{"compound": "bare TiN(100)", "system": "Si atom (in C4H12NSi; bonded to 2 H and N, and to N of the surface) of the adsorbed product of the step SiH2(NHtBu)2 → SiH2(NHtBu)* + NHtBu*, coverage 0.86 per nm²", "method": "r²SCAN+rVV10", "remark": "the program warned about the relaxation's electronic state; the product may have lower forms", "shortest bond length Si-H [Å]": 1.49, "longest bond length Si-H [Å]": 1.52, "bond length Si-N [Å]": 1.76, "bond length Si-N (to the surface) [Å]": 1.71, "height above the adsorbate-free surface's top heavy atom [Å]": 1.9}
{"compound": "hydroxylated monoclinic ZrO2(-111), with 4.5 bridging OH per nm²", "system": "Si atom (bonded to 2 H and 2 Cl, and to 2 O of the surface) of intact adsorbed SiH2Cl2, coverage 0.75 per nm²", "method": "r²SCAN+rVV10", "remark": "at best metastable, as a reacted form is lower; a bond of the surface opens", "shortest bond length Si-H [Å]": 1.52, "longest bond length Si-H [Å]": 1.58, "shortest bond length Si-Cl [Å]": 2.14, "longest bond length Si-Cl [Å]": 2.37, "shortest bond length Si-O (to the surface) [Å]": 1.79, "longest bond length Si-O (to the surface) [Å]": 1.80}
{"compound": "surface-fluorinated monoclinic HfO₂(001) bearing 7.6 bridging fluorine atoms per square nanometer", "system": "Si atom (in SiH3; bonded to 3 H, and to O of the surface) of reacted trisilylamine (split into H6NSi2 (on Hf) and SiH3 (on O)), θ = 0.95 nm⁻²", "method": "r²SCAN+rVV10", "remark": "one of several forms of this termination; the surface is metastable, as it has a lower form; other products may be lower", "shortest bond length Si-H [Å]": 1.47, "longest bond length Si-H [Å]": 1.51, "bond length Si-O (to the surface) [Å]": 1.66, "height above the adsorbate-free surface's top heavy atom [Å]": 1.3}